Task: estimate the harmonic transition-state theory on RPBE//rev-vdW-DF2 result for the reaction Ru(dmbd)(CO)3* → Ru(CH3C(CH2)C(CH2)CH2)(CO)3* + H* on Al-terminated RuAl(100) precovered with 14.9 Al per nm² (1.61 nm² cell, dmbd: 2,3-dimethylbutadiene) (remark: the surface itself rearranges; an adsorbed state may be short-lived; the barrier may be far too high, as the path may not begin at the reactant's lowest pose; the layer is metastable; DFT didn't follow the whole path; may be too fast, as any rise to the separated fragments isn't counted; the reactant is unbound in this method, so this means little).
Answer: log10(k_f/s⁻¹) at 200 °C -0.9, log10(k_f/s⁻¹) at 300 °C 1.5 and log10(k_f/s⁻¹) at 400 °C 3.2

Task: estimate the harmonic transition-state theory on rev-vdW-DF2 result for the reaction HfHCpCl2* → HfHCpCl* + Cl* on Hf/N-terminated HfN(100) (remark: this method missed its lab check on barriers).
Answer: log10(k_f/s⁻¹) at 200 °C 8.9, log10(k_f/s⁻¹) at 300 °C 9.6, log10(k_f/s⁻¹) at 400 °C 10.0 and log₁₀(k_−1/s⁻¹), reverse step, per site with θ = 1 for each reacting adsorbate, T = 300 °C 10.1